Computed values

Compound & Space group & Case & Theory & Remark & Result \\
\hline
Ge–O bond-breaking reaction in aqueous OH⁻ etching of SiGe oxide, modeled by the Ge(OH)$_3$-OSiH$_3$ cluster & - & 1 M etchant, 4 more waters treated explicitly, associative channel, distinct from the lowest-lying path found & PBE0-D3(BJ)/SMD//B3LYP-D4 & this method missed its lab check & Gibbs energy barrier at 25 °C (largest rise from the reactants or any minimum reached first) 34.9 kJ/mol \\
Os & P6$_3$/mmc, hexagonal & free-standing 1.08 nm thick (0001) film, 5 atomic layers thick, top surface covered by an ordered fluorine overlayer at 7.7 atoms nm⁻², T = 300 K, current ∥ [11$\bar{2}$0] & RPBE on rescaled r²SCAN geometries & not checked against measurements & ballistic conductance per width (Fermi level shifted by -0.2 eV) 14.9 G₀/nm; ballistic conductance per width (Fermi level shifted by -0.1 eV) 14.7 G₀/nm; ballistic conductance per width (Fermi level shifted by +0.1 eV) 16.6 G₀/nm; ballistic conductance per width (Fermi level shifted by +0.2 eV) 17.2 G₀/nm \\
hydroxylated monoclinic HfO2(001), with 7.6 bridging OH per nm² & - & C atom (in C5HF6O2; bonded to 3 F and C; one of 2 alike) of reacted hexafluoroacetylacetone (enol) (split into C5HF6O2 (on Hf) and H (on O)), coverage 0.95 per nm² & r²SCAN ΔSCF on r²SCAN+rVV10 geometries & not checked against measurements; other products may be lower & core-level C 1s binding-energy shift (relative to C bonded to 3 F and C in gaseous Hhfac, a mean over 2 such atoms) -1.62 eV; initial-state part of the C 1s shift (relative to C bonded to 3 F and C in gaseous Hhfac, a mean over 2 such atoms) -0.69 eV; final-state (screening) part of the C 1s shift (relative to C bonded to 3 F and C in gaseous Hhfac, a mean over 2 such atoms) -0.93 eV \\
polar o-Hf$_{0.5}$Zr$_{0.5}$O$_2$ with 6.25% of the cations replaced by Sn & - & (111) film, -2% biaxial strain, one Hf$_{15}$Zr$_{15}$Sn$_2$O$_{64}$ SQS & r²SCAN+rVV10 & - & density 8.423 g/cm³; effective polar phonon frequency 324 cm-1 \\
amorphous Al$_2$O$_3$/monolayer WSe$_2$ stack & - & O dangling bond (backed by two Al) (charge -1; 1.3 Å into the amorphous Al2O3 from the interface; nearest its centre are O at 0.0 Å, Al at 1.7 Å and Al at 1.7 Å) in a stack & PBEsol on HSE06+D3(BJ) geometries & atoms' shifts narrowly missed their lab check; one small model of the interface & initial-state O 1s binding-energy shift caused by the defect (mean over 2 atoms 3.7 Å from the defect's centre) -0.60 eV; initial-state Se 3d binding-energy shift caused by the defect (one atom 3.7 Å from the defect's centre) -0.17 eV; initial-state Al 2p binding-energy shift caused by the defect (one atom 3.8 Å from the defect's centre, the lower in value of 2 sorts there) -0.41 eV; initial-state Al 2p binding-energy shift caused by the defect (one atom 3.8 Å from the defect's centre, the higher in value of 2 sorts there) -0.21 eV \\
Hf on Si's site near the interface of Hf0.5Zr0.5O2/SiO2 on Si(001) & - & 1.5 Å into the amorphous SiO2 from interface 2, the first interface of SiO2 with Hf0.5Zr0.5O2, at a site bonded to 4 O & HSE & one site in one model & net spin moment (charge state 0) 0.00 μB; length of the Hf atom's shortest bond, to O (charge state 0) 1.918 Å; intrinsic atomic orbital (IAO) charge of the Hf atom (charge state 0) 1.58 e \\
cubic Y$_2$O$_3$ & Ia$\bar{3}$, cubic & Ge$_{Y}$–Zr$_{Y}$ center, ground-state configuration in each charge state & r²SCAN & not checked against measurements & lowest principal value of the elastic dipole (positive if it expands the crystal) (charge 0) -7.4 eV; middle principal value of the elastic dipole (positive if it expands the crystal) (charge 0) -1.2 eV; highest principal value of the elastic dipole (positive if it expands the crystal) (charge 0) -0.2 eV \\
GaF$_3$ (01$\bar{1}$2) facet at its site of sixfold coordination & - & reaction Ga(Me2amd)2* + F* → Ga vacancy + GaF(Me2amd)2(g) (Me2amd = N,N'-dimethylacetamidinate) at a top Ga atom (originally bonded to 6 F), 2.01 nm² surface cell & r²SCAN+rVV10 & not checked against measurements; a state may be metastable & desorption energy of the etch product 5.36 eV \\
isolated Co adatom on Mo(110) with 25% Au in the top layer & - & - & GGA-PBEsol & not checked against measurements; functionals disagree on its spin; the added element's arrangement is assumed & hopping diffusion barrier in the easiest direction 1.098 eV; barrier for exchange with a surface atom 0.654 eV \\
gas-phase ligand-exchange reaction NiCl$_2$ + In(CH$_3$)$_3$ → Ni(CH$_3$)Cl + In(CH$_3$)$_2$Cl & - & - & ωB97X-D3(BJ) & - & Ni-Cl distance (reacting bond in the first reactant) 2.07 Å; Ni-Cl Mayer bond order (reacting bond in the first reactant) 1.15; Hirshfeld charge on the Ni in the first reactant 0.41 e; In-C distance (reacting bond in the second reactant) 2.15 Å; In-C Mayer bond order (reacting bond in the second reactant) 1.03; Hirshfeld charge on the In in the second reactant 0.60 e \\
In-site-doped InAs (F-43m) with 2.8×10²⁰ Pb atoms per cm³ (1.56% of that sublattice) & - & neutral dopants in a periodic supercell, lattice constants fixed at the undoped r2SCAN+rVV10 values, without SOC & LAK on r²SCAN geometries & the same calculation in HSE06 missed its lab check; the band is ill-defined, so it's taken as rigid; dopant states pin the Fermi level, so the carrier count is an estimate & Fermi level above the valence band edge 1.028 eV; rise of the absorption edge 0.466 eV \\
wurtzite AlN & P63mc & Ga on Al's site next to a vacancy of N, charge 0, spin 1/2, about C1 symmetry, nucleus: N with 3 Al at 1.86 to 1.87 Å and 1 Ga at 1.99 Å, 1.99 Å from the atom with the most spin & PBEsol on HSE06 geometries & - & isotropic ¹⁴N hyperfine coupling a 24.5 MHz; axial ¹⁴N hyperfine coupling b (A∥ = a + 2b) 3.00 MHz; quadrupole coupling eQVzz/h of ¹⁴N 0.94 MHz; net spin on the atom (in its Voronoi cell) 0.068 electrons \\
CH$_3$CN on Si-precovered (16.1 nm⁻²), Si-terminated CoSi$_2$(111) & - & surface cell area 1.12 nm² & optB88-vdW//rev-vdW-DF2 & the same calculation in rev-vdW-DF2 missed its lab check on clean surfaces & adsorption energy (negative if bound) -0.92 eV; change in adsorption energy from the clean surface (positive if weaker) 0.26 eV \\
zinc-blende GaP & F-43m & Pd on Ga's site, charge 0, spin 3/2, about Td symmetry, nucleus: Ga with 4 P at 2.36 to 2.37 Å, 3.84 Å from the atom with the most spin, mean of 12 alike & DD-PBE0 on HSE06 geometries & the ground state is unsure; the isotropic part lacks core polarization & isotropic ⁶⁹Ga hyperfine coupling a 7.46 MHz; axial ⁶⁹Ga hyperfine coupling b (A∥ = a + 2b) 1.81 MHz \\
wurtzite Al$_{0.67}$Sc$_{0.33}$N co-doped with Ca (8.33% of cation sites) and Ti (8.33% of cation sites) & - & unstressed single-domain crystal, disorder represented by a single Al$_{24}$Sc$_{16}$Ti$_4$Ca$_4$N$_{48}$ quasirandom cell & HSE & not checked against measurements & elastic constant C11 273 GPa; elastic constant C12 148 GPa; elastic constant C13 129 GPa; elastic constant C33 161 GPa; elastic constant C44 98 GPa \\
zircon-type HfSiO$_4$ & - & F$_{O}$–P$_{Si}$ center, charge -4, C1 symmetry, local vibrational mode: the highest of 3, mainly a stretch of O-P, in a phonon gap & r²SCAN & - & angle of the motion from the c axis (for the defect's P) 76 degrees \\